Relaxed structures from a DFT study of Zr at the Σ13 (31-40)[0001] symmetric tilt grain boundary in hcp Ru

They can include metastable forms and reference structures, such as a clean host or a free molecule. Learned potentials proposed many of the starting structures, and made any amorphous part.

A periodic cell (Ru143Zr), relaxed in r2SCAN with the first 24 atoms held:
144
Lattice="8.5247 0 0 4.2623 9.7498 0 0 0 23.9904" pbc="T T T"
Ru 3.197 2.252 0.565
Ru 7.459 2.252 0.565
Ru 5.328 8.077 0.669
Ru 9.591 8.077 0.669
Ru 7.459 9.561 0.87
Ru 11.722 9.561 0.87
Ru 5.328 5.434 0.982
Ru 9.591 5.434 0.982
Ru 3.197 6.902 1.822
Ru 7.459 6.902 1.822
Ru 5.328 2.799 1.96
Ru 9.591 2.799 1.96
Ru 5.328 7.674 22.031
Ru 9.591 7.674 22.031
Ru 3.197 2.027 22.169
Ru 7.459 2.027 22.169
Ru 1.066 0.559 23.008
Ru 5.328 0.559 23.008
Ru 3.197 4.686 23.12
Ru 7.459 4.686 23.12
Ru 5.328 3.202 23.321
Ru 9.591 3.202 23.321
Ru 3.197 7.127 23.426
Ru 7.459 7.127 23.426
Ru 3.197 4.311 2.215
Ru 7.46 4.311 2.215
Ru 1.066 0.188 2.477
Ru 5.328 0.188 2.478
Ru 3.198 1.628 3.032
Ru 7.46 1.628 3.035
Ru 5.328 7.279 3.23
Ru 9.591 7.279 3.23
Ru 7.46 8.788 3.571
Ru 11.722 8.788 3.571
Ru 5.329 4.678 3.74
Ru 9.592 4.678 3.74
Ru 3.198 6.141 4.311
Ru 7.46 6.143 4.312
Ru 1.068 2.038 4.521
Ru 5.328 2.039 4.52
Ru 7.46 3.543 4.85
Ru 3.198 3.544 4.855
Ru 5.331 9.177 5.072
Ru 9.59 9.177 5.071
Ru 3.197 0.909 5.61
Ru 7.46 0.91 5.609
Ru 5.327 6.539 5.808
Ru 9.592 6.539 5.809
Ru 7.461 8.045 6.168
Ru 11.723 8.047 6.171
Ru 5.33 3.927 6.364
Ru 9.592 3.928 6.364
Ru 3.198 5.409 6.905
Ru 7.46 5.409 6.898
Ru 1.065 1.297 7.118
Ru 5.331 1.298 7.119
Ru 3.198 2.795 7.454
Ru 7.461 2.8 7.457
Ru 5.326 8.451 7.675
Ru 9.595 8.451 7.675
Ru 3.198 0.16 8.22
Ru 7.461 0.162 8.198
Ru 5.325 5.792 8.393
Ru 9.596 5.792 8.394
Ru 7.461 7.295 8.729
Ru 3.199 7.309 8.751
Ru 5.329 3.207 8.949
Ru 9.592 3.207 8.949
Ru 3.199 4.645 9.488
Ru 7.461 4.655 9.491
Ru 1.101 0.52 9.747
Ru 5.296 0.521 9.746
Ru 7.462 2.039 10.023
Ru 3.199 2.052 10.035
Ru 5.382 7.663 10.157
Ru 9.541 7.663 10.158
Ru 7.461 9.164 11.006
Ru 5.345 5.015 11.12
Ru 9.577 5.015 11.121
Ru 3.197 6.444 11.331
Ru 7.46 6.51 11.345
Zr 11.722 9.165 11.266
Ru 5.344 2.586 11.423
Ru 9.579 2.586 11.423
Ru 5.353 7.474 12.558
Ru 9.569 7.474 12.558
Ru 3.199 1.701 12.668
Ru 7.461 1.745 12.719
Ru 1.114 0.193 12.923
Ru 5.282 0.194 12.923
Ru 3.197 4.328 13.024
Ru 7.46 4.372 13.02
Ru 5.321 2.876 13.824
Ru 9.601 2.876 13.825
Ru 3.199 6.987 13.936
Ru 7.461 6.968 13.979
Ru 5.32 5.46 14.239
Ru 9.6 5.46 14.24
Ru 7.46 9.578 14.522
Ru 11.723 9.591 14.493
Ru 5.322 8.133 15.037
Ru 9.599 8.133 15.037
Ru 3.198 2.474 15.246
Ru 7.46 2.481 15.257
Ru 1.061 0.978 15.589
Ru 5.334 0.978 15.589
Ru 3.197 5.084 15.758
Ru 7.46 5.083 15.756
Ru 5.329 3.608 16.331
Ru 9.591 3.608 16.331
Ru 7.46 7.711 16.534
Ru 11.722 7.711 16.529
Ru 5.327 6.208 16.867
Ru 9.592 6.208 16.867
Ru 3.197 0.573 17.086
Ru 7.459 0.574 17.096
Ru 5.327 8.836 17.624
Ru 9.592 8.836 17.624
Ru 3.198 3.204 17.824
Ru 7.46 3.203 17.83
Ru 1.068 1.697 18.186
Ru 5.327 1.697 18.186
Ru 3.198 5.815 18.377
Ru 7.46 5.813 18.379
Ru 5.329 4.33 18.923
Ru 9.592 4.33 18.923
Ru 7.46 8.44 19.138
Ru 11.723 8.44 19.136
Ru 5.329 6.939 19.465
Ru 9.591 6.939 19.465
Ru 3.197 1.288 19.677
Ru 7.46 1.288 19.677
Ru 5.329 9.568 20.254
Ru 9.591 9.568 20.254
Ru 3.198 3.928 20.421
Ru 7.46 3.928 20.422
Ru 1.066 2.422 20.76
Ru 5.328 2.422 20.759
Ru 3.197 6.518 20.953
Ru 7.46 6.519 20.953
Ru 5.328 5.073 21.516
Ru 9.591 5.073 21.516
Ru 7.46 9.191 21.779
Ru 11.722 9.19 21.778

A periodic cell (Ru143Zr), relaxed in r2SCAN with the first 24 atoms held:
144
Lattice="8.5247 0 0 4.2623 9.7498 0 0 0 23.9904" pbc="T T T"
Ru 3.197 2.252 0.565
Ru 7.459 2.252 0.565
Ru 5.328 8.077 0.669
Ru 9.591 8.077 0.669
Ru 7.459 9.561 0.87
Ru 11.722 9.561 0.87
Ru 5.328 5.434 0.982
Ru 9.591 5.434 0.982
Ru 3.197 6.902 1.822
Ru 7.459 6.902 1.822
Ru 5.328 2.799 1.96
Ru 9.591 2.799 1.96
Ru 5.328 7.674 22.031
Ru 9.591 7.674 22.031
Ru 3.197 2.027 22.169
Ru 7.459 2.027 22.169
Ru 1.066 0.559 23.008
Ru 5.328 0.559 23.008
Ru 3.197 4.686 23.12
Ru 7.459 4.686 23.12
Ru 5.328 3.202 23.321
Ru 9.591 3.202 23.321
Ru 3.197 7.127 23.426
Ru 7.459 7.127 23.426
Ru 3.198 4.312 2.211
Ru 7.459 4.312 2.211
Ru 1.066 0.192 2.476
Ru 5.328 0.19 2.478
Ru 3.199 1.633 3.034
Ru 7.459 1.633 3.034
Ru 5.328 7.281 3.229
Ru 9.591 7.284 3.233
Ru 7.459 8.792 3.573
Ru 11.723 8.792 3.573
Ru 5.329 4.681 3.74
Ru 9.591 4.682 3.733
Ru 3.198 6.148 4.313
Ru 7.459 6.148 4.313
Ru 1.066 2.047 4.519
Ru 5.328 2.049 4.524
Ru 3.196 3.551 4.854
Ru 7.462 3.55 4.854
Ru 5.329 9.189 5.069
Ru 9.592 9.186 5.068
Ru 3.199 0.92 5.608
Ru 7.458 0.92 5.608
Ru 5.328 6.549 5.805
Ru 9.591 6.548 5.809
Ru 7.459 8.056 6.167
Ru 11.724 8.056 6.167
Ru 5.329 3.941 6.37
Ru 9.592 3.942 6.372
Ru 3.199 5.422 6.905
Ru 7.458 5.422 6.905
Ru 1.067 1.301 7.114
Ru 5.329 1.314 7.12
Ru 3.197 2.813 7.459
Ru 7.461 2.813 7.46
Ru 5.329 8.457 7.661
Ru 9.592 8.452 7.661
Ru 3.208 0.176 8.223
Ru 7.45 0.176 8.223
Ru 5.329 5.833 8.4
Ru 9.592 5.823 8.394
Ru 7.466 7.315 8.752
Ru 11.716 7.315 8.752
Ru 9.592 3.204 8.946
Ru 5.329 3.215 8.953
Ru 3.23 4.683 9.504
Ru 7.429 4.683 9.503
Ru 1.067 0.516 9.692
Ru 5.33 0.561 9.756
Ru 3.203 2.053 10.016
Ru 7.456 2.053 10.016
Ru 5.33 7.721 10.162
Ru 9.592 7.724 10.164
Ru 7.47 9.219 10.987
Ru 11.712 9.219 10.986
Ru 5.331 5.089 11.138
Zr 9.593 4.97 11.311
Ru 3.249 6.6 11.34
Ru 7.411 6.599 11.339
Ru 1.067 2.439 11.41
Ru 5.33 2.609 11.434
Ru 5.331 7.508 12.575
Ru 9.591 7.548 12.568
Ru 3.21 1.661 12.681
Ru 7.449 1.661 12.681
Ru 1.067 0.167 12.922
Ru 5.329 0.207 12.881
Ru 3.291 4.303 12.982
Ru 7.365 4.305 12.981
Ru 5.329 2.818 13.837
Ru 9.592 2.884 13.786
Ru 3.188 6.955 13.964
Ru 7.471 6.955 13.965
Ru 5.329 5.457 14.247
Ru 9.591 5.448 14.262
Ru 7.464 9.556 14.503
Ru 11.719 9.556 14.503
Ru 5.329 8.117 15.049
Ru 9.592 8.106 15.065
Ru 3.188 2.466 15.235
Ru 7.47 2.467 15.234
Ru 1.066 0.965 15.579
Ru 5.329 0.959 15.597
Ru 3.2 5.069 15.76
Ru 7.457 5.069 15.76
Ru 5.329 3.592 16.32
Ru 9.591 3.602 16.325
Ru 7.458 7.699 16.542
Ru 11.725 7.699 16.542
Ru 5.328 6.193 16.874
Ru 9.591 6.201 16.882
Ru 3.194 0.563 17.084
Ru 7.462 0.563 17.084
Ru 5.329 8.831 17.626
Ru 9.591 8.827 17.632
Ru 3.197 3.193 17.82
Ru 7.461 3.193 17.82
Ru 1.066 1.689 18.182
Ru 5.328 1.687 18.181
Ru 3.199 5.802 18.38
Ru 7.458 5.803 18.38
Ru 5.329 4.32 18.92
Ru 9.591 4.319 18.921
Ru 7.459 8.434 19.137
Ru 11.724 8.434 19.138
Ru 5.329 6.932 19.467
Ru 9.591 6.928 19.466
Ru 3.197 1.282 19.676
Ru 7.46 1.282 19.675
Ru 5.329 9.563 20.254
Ru 9.591 9.563 20.253
Ru 3.199 3.922 20.42
Ru 7.459 3.922 20.42
Ru 1.066 2.416 20.759
Ru 5.329 2.416 20.759
Ru 3.197 6.514 20.955
Ru 7.459 6.515 20.955
Ru 5.329 5.07 21.515
Ru 9.591 5.069 21.514
Ru 7.46 9.189 21.78
Ru 11.722 9.19 21.78

A periodic cell (Ru143Zr), relaxed in r2SCAN with the first 24 atoms held:
144
Lattice="8.5247 0 0 4.2623 9.7498 0 0 0 23.9904" pbc="T T T"
Ru 3.197 2.252 0.565
Ru 7.459 2.252 0.565
Ru 5.328 8.077 0.669
Ru 9.591 8.077 0.669
Ru 7.459 9.561 0.87
Ru 11.722 9.561 0.87
Ru 5.328 5.434 0.982
Ru 9.591 5.434 0.982
Ru 3.197 6.902 1.822
Ru 7.459 6.902 1.822
Ru 5.328 2.799 1.96
Ru 9.591 2.799 1.96
Ru 5.328 7.674 22.031
Ru 9.591 7.674 22.031
Ru 3.197 2.027 22.169
Ru 7.459 2.027 22.169
Ru 1.066 0.559 23.008
Ru 5.328 0.559 23.008
Ru 3.197 4.686 23.12
Ru 7.459 4.686 23.12
Ru 5.328 3.202 23.321
Ru 9.591 3.202 23.321
Ru 3.197 7.127 23.426
Ru 7.459 7.127 23.426
Ru 3.197 4.309 2.209
Ru 7.459 4.31 2.21
Ru 1.067 0.185 2.479
Ru 5.328 0.184 2.479
Ru 3.198 1.62 3.03
Ru 7.46 1.623 3.031
Ru 5.328 7.269 3.228
Ru 9.591 7.269 3.228
Ru 7.46 8.781 3.575
Ru 11.723 8.783 3.568
Ru 5.33 4.668 3.74
Ru 9.589 4.668 3.74
Ru 3.197 6.133 4.317
Ru 7.46 6.131 4.317
Ru 1.067 2.027 4.523
Ru 5.327 2.027 4.522
Ru 3.198 3.531 4.858
Ru 7.46 3.531 4.858
Ru 5.328 9.163 5.071
Ru 9.593 9.163 5.071
Ru 3.198 0.891 5.617
Ru 7.46 0.893 5.608
Ru 5.327 6.527 5.816
Ru 9.593 6.528 5.816
Ru 7.461 8.024 6.17
Ru 11.723 8.032 6.178
Ru 5.321 3.923 6.377
Ru 9.599 3.923 6.377
Ru 3.198 5.395 6.878
Ru 7.46 5.392 6.9
Ru 1.067 1.276 7.115
Ru 5.329 1.276 7.115
Ru 3.199 2.779 7.447
Ru 7.461 2.782 7.426
Ru 5.331 8.425 7.676
Ru 9.591 8.425 7.676
Ru 3.198 0.126 8.221
Ru 7.461 0.148 8.233
Ru 5.364 5.787 8.396
Ru 9.557 5.786 8.396
Ru 3.199 7.286 8.755
Ru 7.46 7.303 8.775
Ru 5.402 3.154 8.926
Ru 9.52 3.154 8.926
Ru 7.461 4.649 9.552
Ru 1.046 0.507 9.76
Ru 5.351 0.508 9.76
Zr 3.199 4.594 9.778
Ru 3.198 1.916 10.005
Ru 7.461 2.033 10.057
Ru 5.301 7.657 10.171
Ru 9.621 7.657 10.17
Ru 7.46 9.154 11.012
Ru 11.723 9.21 11.032
Ru 5.424 5.083 11.322
Ru 9.497 5.084 11.321
Ru 7.46 6.583 11.341
Ru 5.263 2.61 11.388
Ru 9.659 2.61 11.388
Ru 3.197 6.613 11.434
Ru 7.46 1.739 12.647
Ru 5.362 7.576 12.578
Ru 9.559 7.575 12.578
Ru 3.198 1.712 12.676
Ru 1.059 0.268 12.858
Ru 5.338 0.267 12.857
Ru 3.197 4.371 13.044
Ru 7.461 4.383 13.092
Ru 5.336 2.892 13.801
Ru 9.585 2.891 13.802
Ru 3.198 7.013 13.986
Ru 7.461 7.007 13.985
Ru 5.328 5.499 14.232
Ru 9.592 5.499 14.233
Ru 7.46 9.605 14.48
Ru 11.723 9.611 14.474
Ru 5.328 8.153 15.065
Ru 9.593 8.154 15.065
Ru 3.198 2.504 15.23
Ru 7.46 2.507 15.225
Ru 1.065 1.005 15.571
Ru 5.33 1.006 15.571
Ru 3.197 5.111 15.756
Ru 7.46 5.113 15.757
Ru 5.327 3.631 16.316
Ru 9.594 3.631 16.316
Ru 7.46 7.729 16.547
Ru 11.723 7.734 16.547
Ru 5.328 6.234 16.878
Ru 9.591 6.234 16.878
Ru 3.197 0.593 17.074
Ru 7.459 0.594 17.075
Ru 5.33 8.856 17.63
Ru 9.59 8.856 17.629
Ru 3.198 3.217 17.817
Ru 7.46 3.218 17.816
Ru 1.066 1.714 18.173
Ru 5.329 1.715 18.174
Ru 3.198 5.826 18.38
Ru 7.46 5.826 18.382
Ru 5.329 4.339 18.921
Ru 9.592 4.339 18.921
Ru 7.46 8.455 19.14
Ru 11.723 8.455 19.139
Ru 5.329 6.952 19.467
Ru 9.591 6.952 19.467
Ru 3.198 1.302 19.668
Ru 7.46 1.302 19.668
Ru 5.329 9.579 20.259
Ru 9.591 9.579 20.259
Ru 3.198 3.933 20.419
Ru 7.46 3.933 20.419
Ru 1.066 2.43 20.756
Ru 5.329 2.43 20.756
Ru 3.197 6.527 20.952
Ru 7.46 6.526 20.954
Ru 5.328 5.076 21.515
Ru 9.591 5.076 21.515
Ru 7.46 9.193 21.784
Ru 11.722 9.193 21.784

A periodic cell (Ru143Zr), relaxed in r2SCAN with the first 24 atoms held:
144
Lattice="8.5247 0 0 4.2623 9.7498 0 0 0 23.9904" pbc="T T T"
Ru 3.197 2.252 0.565
Ru 7.459 2.252 0.565
Ru 5.328 8.077 0.669
Ru 9.591 8.077 0.669
Ru 7.459 9.561 0.87
Ru 11.722 9.561 0.87
Ru 5.328 5.434 0.982
Ru 9.591 5.434 0.982
Ru 3.197 6.902 1.822
Ru 7.459 6.902 1.822
Ru 5.328 2.799 1.96
Ru 9.591 2.799 1.96
Ru 5.328 7.674 22.031
Ru 9.591 7.674 22.031
Ru 3.197 2.027 22.169
Ru 7.459 2.027 22.169
Ru 1.066 0.559 23.008
Ru 5.328 0.559 23.008
Ru 3.197 4.686 23.12
Ru 7.459 4.686 23.12
Ru 5.328 3.202 23.321
Ru 9.591 3.202 23.321
Ru 3.197 7.127 23.426
Ru 7.459 7.127 23.426
Ru 3.198 4.31 2.217
Ru 7.459 4.31 2.217
Ru 1.066 0.19 2.471
Ru 5.328 0.189 2.477
Ru 3.198 1.632 3.034
Ru 7.46 1.632 3.034
Ru 5.328 7.282 3.228
Ru 9.591 7.284 3.232
Ru 7.459 8.791 3.572
Ru 11.724 8.791 3.572
Ru 5.329 4.68 3.739
Ru 9.591 4.681 3.734
Ru 3.198 6.144 4.31
Ru 7.46 6.144 4.31
Ru 1.067 2.039 4.526
Ru 5.329 2.04 4.524
Ru 3.199 3.547 4.854
Ru 7.458 3.547 4.854
Ru 5.329 9.182 5.075
Ru 9.591 9.181 5.074
Ru 3.199 0.912 5.619
Ru 7.459 0.912 5.619
Ru 5.328 6.546 5.807
Ru 9.591 6.549 5.805
Ru 7.46 8.051 6.171
Ru 11.723 8.051 6.171
Ru 5.33 3.933 6.365
Ru 9.592 3.934 6.364
Ru 3.197 5.422 6.9
Ru 7.461 5.422 6.9
Ru 1.067 1.32 7.106
Ru 5.329 1.321 7.121
Ru 3.194 2.798 7.464
Ru 7.464 2.798 7.464
Ru 9.591 8.442 7.672
Ru 5.33 8.453 7.657
Ru 3.238 0.182 8.216
Ru 7.421 0.182 8.216
Ru 5.33 5.792 8.371
Ru 9.592 5.81 8.393
Ru 3.208 7.318 8.747
Ru 7.451 7.318 8.748
Ru 5.329 3.214 8.94
Ru 9.592 3.237 8.931
Ru 3.201 4.674 9.481
Ru 7.459 4.674 9.481
Ru 5.33 0.539 9.806
Zr 1.067 0.449 9.981
Ru 3.234 2.087 10.063
Ru 7.426 2.088 10.063
Ru 5.329 7.598 10.171
Ru 9.593 7.666 10.156
Ru 5.329 5.026 11.131
Ru 9.592 5.073 11.086
Ru 7.598 9.102 11.207
Ru 11.586 9.103 11.209
Ru 3.198 6.5 11.332
Ru 7.461 6.5 11.332
Ru 5.33 2.62 11.446
Ru 9.592 2.696 11.469
Ru 9.592 7.486 12.549
Ru 5.33 7.495 12.559
Ru 3.182 1.7 12.676
Ru 7.477 1.701 12.676
Ru 5.329 0.254 12.918
Ru 1.067 0.177 12.973
Ru 3.19 4.341 13.01
Ru 7.468 4.34 13.01
Ru 5.33 2.868 13.835
Ru 9.592 2.863 13.852
Ru 3.199 6.969 13.958
Ru 7.461 6.97 13.958
Ru 5.329 5.462 14.226
Ru 9.591 5.46 14.231
Ru 7.463 9.576 14.486
Ru 11.719 9.577 14.486
Ru 9.592 8.124 15.035
Ru 5.33 8.121 15.053
Ru 3.199 2.471 15.251
Ru 7.459 2.471 15.252
Ru 1.066 0.967 15.592
Ru 5.329 0.968 15.587
Ru 3.199 5.076 15.748
Ru 7.459 5.076 15.749
Ru 5.329 3.605 16.331
Ru 9.591 3.607 16.336
Ru 7.462 7.705 16.533
Ru 11.721 7.706 16.533
Ru 5.328 6.201 16.867
Ru 9.591 6.205 16.862
Ru 3.198 0.566 17.087
Ru 7.458 0.566 17.087
Ru 5.329 8.831 17.625
Ru 9.591 8.833 17.623
Ru 3.198 3.199 17.824
Ru 7.459 3.2 17.824
Ru 1.067 1.691 18.185
Ru 5.329 1.693 18.184
Ru 3.197 5.81 18.377
Ru 7.461 5.81 18.377
Ru 5.329 4.326 18.922
Ru 9.592 4.326 18.924
Ru 7.46 8.437 19.136
Ru 11.722 8.437 19.136
Ru 5.329 6.935 19.466
Ru 9.591 6.936 19.464
Ru 3.198 1.285 19.676
Ru 7.46 1.285 19.676
Ru 5.329 9.566 20.253
Ru 9.591 9.566 20.252
Ru 3.198 3.926 20.422
Ru 7.46 3.925 20.422
Ru 1.066 2.42 20.761
Ru 5.328 2.42 20.761
Ru 3.197 6.516 20.953
Ru 7.46 6.516 20.953
Ru 5.328 5.072 21.515
Ru 9.591 5.072 21.516
Ru 7.46 9.19 21.779
Ru 11.722 9.19 21.779

A periodic cell (Ru143Zr), relaxed in r2SCAN with the first 24 atoms held:
144
Lattice="8.5247 0 0 4.2623 9.7498 0 0 0 23.9904" pbc="T T T"
Ru 3.197 2.252 0.565
Ru 7.459 2.252 0.565
Ru 5.328 8.077 0.669
Ru 9.591 8.077 0.669
Ru 7.459 9.561 0.87
Ru 11.722 9.561 0.87
Ru 5.328 5.434 0.982
Ru 9.591 5.434 0.982
Ru 3.197 6.902 1.822
Ru 7.459 6.902 1.822
Ru 5.328 2.799 1.96
Ru 9.591 2.799 1.96
Ru 5.328 7.674 22.031
Ru 9.591 7.674 22.031
Ru 3.197 2.027 22.169
Ru 7.459 2.027 22.169
Ru 1.066 0.559 23.008
Ru 5.328 0.559 23.008
Ru 3.197 4.686 23.12
Ru 7.459 4.686 23.12
Ru 5.328 3.202 23.321
Ru 9.591 3.202 23.321
Ru 3.197 7.127 23.426
Ru 7.459 7.127 23.426
Ru 3.197 4.313 2.215
Ru 7.46 4.313 2.212
Ru 1.065 0.191 2.475
Ru 5.329 0.191 2.474
Ru 3.197 1.633 3.036
Ru 7.46 1.633 3.036
Ru 5.329 7.285 3.23
Ru 9.59 7.285 3.23
Ru 7.46 8.792 3.565
Ru 11.722 8.79 3.575
Ru 5.329 4.682 3.738
Ru 9.591 4.682 3.738
Ru 3.198 6.148 4.309
Ru 7.46 6.149 4.309
Ru 1.067 2.05 4.525
Ru 5.328 2.05 4.525
Ru 3.198 3.55 4.85
Ru 7.46 3.551 4.85
Ru 5.331 9.191 5.068
Ru 9.59 9.191 5.068
Ru 3.197 0.921 5.616
Ru 7.46 0.921 5.607
Ru 5.326 6.553 5.807
Ru 9.593 6.552 5.807
Ru 7.46 8.056 6.157
Ru 11.723 8.063 6.168
Ru 5.329 3.942 6.364
Ru 9.592 3.942 6.364
Ru 3.197 5.431 6.907
Ru 7.46 5.425 6.9
Ru 1.063 1.299 7.122
Ru 5.333 1.299 7.122
Ru 7.461 2.815 7.449
Ru 3.198 2.807 7.461
Ru 5.327 8.459 7.655
Ru 9.593 8.459 7.654
Ru 3.198 0.17 8.232
Ru 7.461 0.172 8.248
Ru 5.321 5.822 8.421
Ru 9.6 5.822 8.421
Ru 7.461 7.315 8.712
Ru 11.723 7.332 8.744
Ru 5.34 3.222 8.942
Ru 9.582 3.222 8.942
Ru 3.198 4.624 9.438
Ru 7.461 4.673 9.449
Ru 1.066 0.547 9.758
Ru 5.331 0.547 9.757
Ru 3.199 2.04 10.017
Ru 7.461 2.065 10.024
Ru 5.39 7.739 10.16
Ru 9.532 7.74 10.159
Ru 7.46 9.215 11.047
Ru 11.722 9.297 11.031
Ru 5.431 4.974 11.087
Ru 9.492 4.973 11.086
Ru 7.461 6.557 11.309
Ru 5.294 2.582 11.429
Ru 9.629 2.582 11.429
Zr 3.199 6.452 11.384
Ru 5.425 7.532 12.572
Ru 9.499 7.53 12.571
Ru 3.199 1.647 12.688
Ru 7.461 1.708 12.668
Ru 1.052 0.201 12.897
Ru 5.345 0.201 12.897
Ru 7.461 4.342 13.046
Ru 3.198 4.231 13.059
Ru 5.347 2.843 13.826
Ru 9.574 2.843 13.826
Ru 3.199 6.984 13.993
Ru 7.461 6.952 13.995
Ru 5.324 5.45 14.213
Ru 9.597 5.45 14.214
Ru 7.461 9.557 14.502
Ru 11.723 9.578 14.497
Ru 5.324 8.12 15.059
Ru 9.597 8.12 15.059
Ru 3.198 2.457 15.247
Ru 7.46 2.465 15.251
Ru 1.065 0.96 15.589
Ru 5.33 0.96 15.589
Ru 3.198 5.066 15.749
Ru 7.46 5.071 15.756
Ru 5.329 3.601 16.327
Ru 9.591 3.601 16.327
Ru 7.46 7.697 16.546
Ru 11.723 7.708 16.544
Ru 5.325 6.197 16.867
Ru 9.594 6.197 16.867
Ru 3.197 0.562 17.084
Ru 7.46 0.564 17.089
Ru 5.333 8.83 17.633
Ru 9.587 8.831 17.633
Ru 3.198 3.195 17.824
Ru 7.46 3.195 17.826
Ru 1.067 1.69 18.182
Ru 5.329 1.69 18.182
Ru 3.198 5.804 18.382
Ru 7.46 5.803 18.38
Ru 5.329 4.321 18.923
Ru 9.592 4.321 18.923
Ru 7.46 8.433 19.144
Ru 11.723 8.434 19.135
Ru 5.329 6.932 19.466
Ru 9.59 6.932 19.466
Ru 3.198 1.282 19.676
Ru 7.46 1.283 19.677
Ru 5.328 9.562 20.255
Ru 9.592 9.562 20.255
Ru 3.198 3.922 20.42
Ru 7.461 3.923 20.422
Ru 1.066 2.418 20.759
Ru 5.329 2.418 20.759
Ru 3.197 6.516 20.953
Ru 7.459 6.514 20.955
Ru 5.328 5.07 21.515
Ru 9.591 5.07 21.515
Ru 7.46 9.191 21.782
Ru 11.722 9.19 21.785

A periodic cell (Ru143Zr), relaxed in r2SCAN with the first 24 atoms held:
144
Lattice="8.5247 0 0 4.2623 9.7498 0 0 0 23.9904" pbc="T T T"
Ru 3.197 2.252 0.565
Ru 7.459 2.252 0.565
Ru 5.328 8.077 0.669
Ru 9.591 8.077 0.669
Ru 7.459 9.561 0.87
Ru 11.722 9.561 0.87
Ru 5.328 5.434 0.982
Ru 9.591 5.434 0.982
Ru 3.197 6.902 1.822
Ru 7.459 6.902 1.822
Ru 5.328 2.799 1.96
Ru 9.591 2.799 1.96
Ru 5.328 7.674 22.031
Ru 9.591 7.674 22.031
Ru 3.197 2.027 22.169
Ru 7.459 2.027 22.169
Ru 1.066 0.559 23.008
Ru 5.328 0.559 23.008
Ru 3.197 4.686 23.12
Ru 7.459 4.686 23.12
Ru 5.328 3.202 23.321
Ru 9.591 3.202 23.321
Ru 3.197 7.127 23.426
Ru 7.459 7.127 23.426
Ru 3.198 4.311 2.219
Ru 7.46 4.312 2.211
Ru 1.067 0.193 2.475
Ru 5.328 0.193 2.475
Ru 3.198 1.636 3.034
Ru 7.46 1.638 3.036
Ru 5.329 7.293 3.232
Ru 9.591 7.293 3.232
Ru 7.46 8.795 3.569
Ru 11.722 8.796 3.568
Ru 5.331 4.691 3.735
Ru 9.59 4.691 3.734
Ru 3.198 6.159 4.307
Ru 7.46 6.159 4.319
Ru 1.067 2.053 4.527
Ru 5.327 2.053 4.527
Ru 7.46 3.557 4.849
Ru 3.197 3.564 4.854
Ru 5.329 9.195 5.072
Ru 9.592 9.195 5.072
Ru 3.198 0.931 5.622
Ru 7.46 0.928 5.62
Ru 5.328 6.552 5.808
Ru 9.591 6.552 5.808
Ru 7.46 8.059 6.17
Ru 11.723 8.065 6.16
Ru 5.333 3.95 6.36
Ru 9.588 3.951 6.359
Ru 3.198 5.438 6.91
Ru 7.46 5.433 6.912
Ru 1.075 1.32 7.142
Ru 5.321 1.321 7.143
Ru 3.198 2.832 7.433
Ru 7.461 2.815 7.435
Ru 5.326 8.466 7.662
Ru 9.596 8.466 7.662
Ru 3.198 0.157 8.167
Ru 7.461 0.17 8.19
Ru 5.341 5.84 8.408
Ru 9.581 5.84 8.407
Ru 11.723 7.345 8.754
Ru 7.461 7.352 8.774
Ru 5.378 3.267 8.945
Ru 9.544 3.268 8.945
Ru 7.461 4.684 9.526
Ru 3.198 4.767 9.466
Ru 1.014 0.502 9.763
Ru 5.384 0.502 9.762
Ru 7.462 2.041 9.999
Zr 3.199 2.05 10.119
Ru 5.331 7.712 10.183
Ru 9.591 7.713 10.183
Ru 5.315 5.03 11.106
Ru 9.607 5.03 11.105
Ru 7.459 9.091 11.231
Ru 11.722 9.135 11.157
Ru 3.198 6.533 11.334
Ru 7.461 6.5 11.325
Ru 5.469 2.603 11.463
Ru 9.454 2.603 11.463
Ru 5.333 7.477 12.561
Ru 9.591 7.477 12.561
Ru 3.199 1.688 12.731
Ru 7.461 1.662 12.727
Ru 1.068 0.222 12.89
Ru 5.329 0.222 12.891
Ru 3.198 4.327 12.976
Ru 7.459 4.313 13.007
Ru 5.317 2.85 13.844
Ru 9.603 2.85 13.844
Ru 3.199 6.949 13.965
Ru 7.461 6.938 13.958
Ru 5.322 5.435 14.223
Ru 9.599 5.435 14.223
Ru 7.46 9.538 14.476
Ru 11.723 9.549 14.487
Ru 5.329 8.101 15.038
Ru 9.592 8.101 15.038
Ru 3.198 2.459 15.265
Ru 7.46 2.453 15.264
Ru 1.068 0.944 15.587
Ru 5.328 0.944 15.587
Ru 3.198 5.063 15.757
Ru 7.46 5.058 15.751
Ru 5.332 3.595 16.338
Ru 9.588 3.595 16.338
Ru 7.46 7.694 16.53
Ru 11.723 7.691 16.535
Ru 5.33 6.192 16.863
Ru 9.59 6.192 16.863
Ru 7.459 0.549 17.086
Ru 3.197 0.551 17.086
Ru 5.33 8.821 17.625
Ru 9.59 8.82 17.625
Ru 3.198 3.188 17.824
Ru 7.46 3.187 17.83
Ru 1.066 1.68 18.182
Ru 5.329 1.68 18.182
Ru 3.198 5.798 18.377
Ru 7.46 5.798 18.376
Ru 5.329 4.315 18.924
Ru 9.592 4.315 18.923
Ru 7.46 8.427 19.136
Ru 11.723 8.428 19.137
Ru 5.329 6.926 19.465
Ru 9.591 6.926 19.465
Ru 3.197 1.276 19.676
Ru 7.46 1.275 19.677
Ru 5.329 9.559 20.251
Ru 9.591 9.559 20.251
Ru 3.198 3.921 20.425
Ru 7.46 3.921 20.422
Ru 1.067 2.413 20.76
Ru 5.328 2.413 20.76
Ru 3.197 6.511 20.955
Ru 7.46 6.511 20.955
Ru 5.329 5.07 21.515
Ru 9.591 5.07 21.516
Ru 7.46 9.189 21.778
Ru 11.722 9.188 21.779
